| Formula | Space group | Case | Method | Quadrupole coupling eQV_zz at the Os site [mm/s] | Main component Vzz of the EFG tensor at Os [×10²¹ V/m²] | Os-site field-gradient asymmetry parameter |
|---|---|---|---|---|---|---|
| francium osmium fluoride (FrOsF6) | R-3m | Os-189 Moessbauer spectrometry | DFT (r2SCAN) | -1.35 | -1.89 | 0.00 |